First-principles data

| Formula | System | Functional | Remark | Result |
|---|---|---|---|---|
| the reaction Al(acac)(CH3)* → Al(CH3)* + acac* on Ru(10-15) | acac: acetylacetonate | optB88-vdW//rev-vdW-DF2 | the same calculation in rev-vdW-DF2 missed its lab check; the saddle is mainly another motion than the bond's breaking | activation energy from the adsorbed reactant 0.97 eV |
| the reaction MoH2Cp2* → MoHCp2* + H* on Mo(110) precovered with 1.7 (Cp) per nm² | 1.75 nm² cell | rev-vdW-DF2 | this method missed its lab check on clean surfaces' barriers | activation energy from the adsorbed reactant 0.37 eV; ETS − E(gas-phase reactant) -3.78 eV |